Computed values

an O vacancy near the interface of monoclinic HfO2(001) on amorphous SiO2, 5.9 Å into the monoclinic HfO2 from interface 1, at a site bonded to 3 Hf by HSE06 (remark: one site in one model; this method missed its lab check) => vertical level above valence band of monoclinic HfO2 (charge +1 to 0) 5.10 eV, relaxation energy after the vertical transition (charge +1 to 0) 1.05 eV, vertical level above valence band of monoclinic HfO2 (charge 0 to +1) 2.89 eV, relaxation energy after the vertical transition (charge 0 to +1) 1.16 eV, mass-weighted displacement ΔQ between the charge states (+1/0) 4.1 amu^½ Å